compound; system; theory; remark; result
Si_2O≡Si• dangling bond with added SH, near the Al₂O₃/Si(001) interface; 0.6 Å into the Si from interface 2, the lower (001) face of Si against Al2O3; HISS; "one site in one model; the site was built around H, so may be tight; a lower structure may be missing; the passivant also bonds to other atoms; not checked against measurements"; "binding energy (positive if bound) relative to a free SH radical (charge 0 before and after) 3.49 eV; binding energy (positive if bound) relative to a free SH radical (Fermi level at the VBM of Si) 3.09 eV; binding energy (positive if bound) relative to a free SH radical (Fermi level at mid-gap of Si) 3.49 eV; binding energy (positive if bound) relative to a free SH radical (Fermi level at the CBM of Si) 2.87 eV"
vacant O site with SH introduced, near the interface of amorphous HfO₂ on amorphous In₂O₃; 0.6 Å into the amorphous In2O3 from interface 1; HISS; "one site in one model; a lower state of another sort isn't counted; a lower structure may be missing; the passivant doesn't stay bonded at the defect; includes a wider rearrangement of the stack; its depth differs with its charge; not checked against measurements"; "binding energy (positive if bound) relative to a free SH radical (Fermi level at the VBM of amorphous In2O3) 9.79 eV; binding energy (positive if bound) relative to a free SH radical (Fermi level at mid-gap of amorphous In2O3) 3.87 eV"
vacant O site with SH introduced, near the interface of amorphous Al₂O₃ on amorphous InGaZnO₄; 0.6 Å into the amorphous Al2O3 from interface 1; DFT (r2SCAN); "one site in one model; a lower structure may be missing; the passivant doesn't stay bonded at the defect; includes a wider rearrangement of the stack; its depth differs with its charge; not checked against measurements"; binding energy (positive if bound) relative to a free SH radical (Fermi level at mid-gap of amorphous InGaZnO4) 0.34 eV
Si dangling bond (backed by three O) with added SH near the interface of SiO2 on Si(110); 4.3 Å into the amorphous SiO2 from interface 2; HISS; "one site in one model; the site was built around H, so may be tight; a lower structure may be missing; not checked against measurements"; "binding energy (positive if bound) relative to a free SH radical (charge 0 before and after) 3.74 eV; binding energy (positive if bound) relative to a free SH radical (Fermi level at the VBM of Si) 2.66 eV; binding energy (positive if bound) relative to a free SH radical (Fermi level at mid-gap of Si) 3.36 eV; binding energy (positive if bound) relative to a free SH radical (Fermi level at the CBM of Si) 3.74 eV"
an As dangling bond (backed by one Al, one Ga and one In) with added SH near the interface of Al2O3 on As-terminated In0.5Ga0.5As(001); 0.8 Å into the In0.5Ga0.5As from interface 2, the lower As-terminated (001) face of In0.5Ga0.5As against Al2O3; hybrid DFT (HSE06); "one site in one model; the carrier is trapped on other atoms nearby; the site was built around H, so may be tight; a lower structure may be missing; the passivant also bonds to other atoms; includes a wider rearrangement of the stack; a nearby site is lower; a lower state of another sort isn't counted; not checked against measurements"; binding energy (positive if bound) relative to a free SH radical (charge 0 before and after) 1.97 eV